## BiCa$_{2}$KO$_{5}$ [Immm, no. 71]
MACE-MPA-0 (machine-learned potential) results
Γ-point frequency of the computational cell's topmost phonon branch: 629.8 1/cm

## AlCu$_{4}$Ga$_{3}$Ir$_{4}$Zr$_{4}$ [P-43m, no. 215]
MACE-MPA-0 (machine-learned potential) results
Γ-point frequency of the computational cell's topmost phonon branch: 269.3 1/cm
alloy formation enthalpy from the F-43m parent compounds ZrIrCuAl and ZrIrCuGa: -1.689 meV atom⁻¹

## Ca$_{4}$MgS$_{2}$Te$_{3}$ [Imm2, no. 44]
SevenNet-0 (machine-learned potential) results
Γ-point frequency of the computational cell's topmost phonon branch: 273.1 1/cm

## AlGa$_{2}$In$_{2}$N$_{7}$Sc$_{2}$ [Cm, no. 8]
PET-MAD-S 1.6+D3(BJ) (machine-learned potential) results
Γ-point frequency of the computational cell's topmost phonon branch: 688.2 1/cm

## Ti2AgAu3 [Imma]
EAM (force field) results
Γ-point frequency of the computational cell's topmost phonon branch: 240.6 1/cm

## Ag$_{4}$O$_{12}$P$_{2}$TaV [Cm, no. 8]
PET-MAD-S 1.6 (machine-learned potential) results
Γ-point frequency of the computational cell's topmost phonon branch: 1051 1/cm

## Al$_{2}$S$_{3}$SeTe [Cm, no. 8]
SevenNet-0+D3(BJ) (machine-learned potential) results
Γ-point frequency of the computational cell's topmost phonon branch: 437.1 1/cm

## CaY5Ag3 [Amm2]
PET-OMat-S (machine-learned potential) results
Γ-point frequency of the computational cell's topmost phonon branch: 202.2 1/cm
alloy formation enthalpy from the P-62m parent compounds Ca$_{2}$Ag and Y$_{2}$Ag: 36.93 meV atom⁻¹

## CrTe$_{4}$V$_{4}$ [I4/m, no. 87]
MACE-MPA-0 (machine-learned potential) results
Γ-point frequency of the computational cell's topmost phonon branch: 196.0 1/cm

## Co$_{5}$NiSi$_{6}$Zr [Cmm2, no. 35]
MACE-MPA-0 (machine-learned potential) results
Γ-point frequency of the computational cell's topmost phonon branch: 422.3 1/cm
alloy formation enthalpy from the P6/mmm parent compounds ZrCo$_{6}$Si$_{6}$ and ZrNi$_{6}$Si$_{6}$: -3.494 meV atom⁻¹

## SrAgAlGa5 [P4mm]
PET-OMAD-S (machine-learned potential) results
Γ-point frequency of the computational cell's topmost phonon branch: 308.2 1/cm

## W4Mo4CoNi [P1]
PET-OMat-S (machine-learned potential) results
Γ-point frequency of the computational cell's topmost phonon branch: 234.8 1/cm
alloy formation enthalpy from the Cm parent compounds W$_{2}$Mo$_{2}$Co and W$_{2}$Mo$_{2}$Ni: 0.198 meV atom⁻¹

## Co$_{6}$Fe$_{6}$MnNi [Amm2, no. 38]
MEAM (force field) results
Γ-point frequency of the computational cell's topmost phonon branch: 317.5 1/cm
alloy formation enthalpy from the Fmm2 parent compounds MnFe$_{3}$Co$_{3}$ and NiFe$_{3}$Co$_{3}$: -12.49 meV atom⁻¹

## AlCu$_{4}$Ga$_{3}$Zr$_{4}$ [P-43m, no. 215]
DFT-PBEsol results
Γ-point frequency of the computational cell's topmost phonon branch: 311.5 1/cm
Poisson's ratio ν$_{H}$ in the Hill approximation: 0.278
longitudinal sound velocity v$_{l}$ (polycrystalline): 5.529 km/s
polycrystalline shear wave velocity: 3.064 km/s
Debye temperature Θ$_{D}$ from the average sound velocity: 392.5 K

## Ca2Y4Ag3 [Amm2]
PET-OMat-S (machine-learned potential) results
Γ-point frequency of the computational cell's topmost phonon branch: 210.6 1/cm
alloy formation enthalpy from the P-62m parent compounds Ca$_{2}$Ag and Y$_{2}$Ag: 68.66 meV atom⁻¹

## CsF$_{5}$KMoO [Imm2, no. 44]
PET-OMat-S (machine-learned potential) results
Γ-point frequency of the computational cell's topmost phonon branch: 846.4 1/cm

## Ca$_{3}$N$_{4}$O$_{8}$Ta$_{4}$Zn [P-42m, no. 111]
MACE-MPA-0+D3(BJ) (machine-learned potential) results
Γ-point frequency of the computational cell's topmost phonon branch: 946.6 1/cm

## C$_{2}$Mn$_{5}$Pt [Immm, no. 71]
MACE-MPA-0 (machine-learned potential) results
Γ-point frequency of the computational cell's topmost phonon branch: 567.7 1/cm

## Ag2Co6CuIrAl6 [I4mm]
SevenNet-l3i5 (machine-learned potential) results
remark: doubtful: it relaxed to a cell whose proportions differ from the given one's by over 8%
Γ-point frequency of the computational cell's topmost phonon branch: 370.0 1/cm
alloy formation enthalpy from the P4mm parent compounds AgCo$_{3}$CuAl$_{3}$ and AgCo$_{3}$IrAl$_{3}$: 3.869 meV atom⁻¹

## Hf$_{2}$O$_{8}$TiV [Imm2, no. 44]
SevenNet-0 (machine-learned potential) results
Γ-point frequency of the computational cell's topmost phonon branch: 747.5 1/cm

## Al$_{2}$Co$_{10}$Mo$_{2}$NbTa [Imm2, no. 44]
SevenNet-l3i5 (machine-learned potential) results
Γ-point frequency of the computational cell's topmost phonon branch: 347.7 1/cm
alloy formation enthalpy from the Amm2 parent compounds TaMoCo$_{5}$Al and NbMoCo$_{5}$Al: 0.749 meV atom⁻¹

## PbSSnTe [Pmm2, no. 25]
SG4 results
Γ-point frequency of the computational cell's topmost phonon branch: 188.7 1/cm

## K$_{4}$Pd$_{2}$SeTe$_{3}$ [Cm, no. 8]
MACE-MPA-0 (machine-learned potential) results
Γ-point frequency of the computational cell's topmost phonon branch: 187.7 1/cm
alloy formation enthalpy from the Cmc21 parent compounds K$_{2}$PdSe$_{2}$ and K$_{2}$PdTe$_{2}$: 11.39 meV atom⁻¹

## MgHg4Se3STe [C2221]
SevenNet-0+D3(BJ) (machine-learned potential) results
Γ-point frequency of the computational cell's topmost phonon branch: 329.4 1/cm
alloy formation enthalpy from the I-4m2 parent compounds MgHg$_{4}$S$_{4}$Te and MgHg$_{4}$Se$_{4}$Te: -13.89 meV atom⁻¹

## Cd$_{5}$Pb$_{3}$S$_{2}$Se$_{2}$Te$_{4}$ [Fmmm, no. 69]
PET-OMAD-S (machine-learned potential) results
Γ-point frequency of the computational cell's topmost phonon branch: 234.2 1/cm

## ClF$_{5}$Pb$_{2}$ [I4mm, no. 107]
PET-MAD-S 1.6 (machine-learned potential) results
Γ-point frequency of the computational cell's topmost phonon branch: 495.8 1/cm

## CaMg$_{4}$O$_{6}$Sr [C2, no. 5]
SevenNet-l3i5+D3(BJ) (machine-learned potential) results
Γ-point frequency of the computational cell's topmost phonon branch: 567.4 1/cm
alloy formation enthalpy from the C2/m parent compounds SrCa$_{5}$O$_{6}$ and SrMg$_{5}$O$_{6}$: 39.17 meV atom⁻¹

## BiSb3O2S4 [Cm]
MACE-MPA-0 (machine-learned potential) results
Γ-point frequency of the computational cell's topmost phonon branch: 501.9 1/cm

## GeS$_{2}$Se$_{2}$Sn [P222, no. 16]
PET-MAD-S 1.6+D3(BJ) (machine-learned potential) results
remark: doubtful: it relaxed to a cell whose proportions differ from the given one's by over 8%
Γ-point frequency of the computational cell's topmost phonon branch: 417.6 1/cm
alloy formation enthalpy from the Pccm parent compounds SnSSe and GeSSe: 4.069 meV atom⁻¹

## Mg$_{3}$SiTe [Pm-3m, no. 221]
PET-OMAD-S (machine-learned potential) results
Γ-point frequency of the computational cell's topmost phonon branch: 468.7 1/cm

## SrMg2V2O8 [R3m]
PET-OMat-S (machine-learned potential) results
Γ-point frequency of the computational cell's topmost phonon branch: 1047 1/cm

## Ag$_{3}$Au$_{2}$In$_{16}$Ni$_{3}$ [I222, no. 23]
SevenNet-l3i5 (machine-learned potential) results
Γ-point frequency of the computational cell's topmost phonon branch: 154.3 1/cm
alloy formation enthalpy from the Ibam parent compounds Ag$_{3}$AuIn$_{8}$ and Ni$_{3}$AuIn$_{8}$: 18.64 meV atom⁻¹